Simulation summary

At the PBEsol on HSE06 geometries level, a Ni_{Ti} center in rutile titanium dioxide in P4₂/mnm, no. 136 (charge +1, spin 1/2, about C1 symmetry, nucleus: Ti with 6 O at 1.80 to 2.19 Å, 2.19 Å from the atom with the most spin) (remark: not checked against measurements; this charge is never the stable one; the ground state is unsure) shows a quadrupole coupling eQVzz/h of ⁴⁷Ti of 29.4 MHz.